orthorhombic SbO2H2Br [Fmm2]
functional: HSE06
calculated band gap: 3.34 eV

Ca2NF [R-3m]
functional: GW (G0W0@r²SCAN)
calculated band gap: 3.58 eV

Mg2AsI [R-3m]
functional: HSE06
calculated band gap: 2.74 eV

rhombohedral ZrI2 [R3m]
functional: HSE06
calculated band gap: 0.91 eV
measured: ZrI2 (α (β-MoTe2 type), P21/m): band gap 0.1 eV (approximate, electrical)

hexagonal YSeF [P-6m2]
functional: HSE06
calculated band gap: 2.30 eV

monoclinic Ti2HfSe2S4 [Cm]
functional: HSE06
calculated band gap: 0.65 eV

CsNbN2 [Fd-3m]
functional: HSE06
calculated band gap: 2.60 eV

ThGeO4 [I41/a]
functional: r²SCAN+rVV10
calculated band gap: 4.90 eV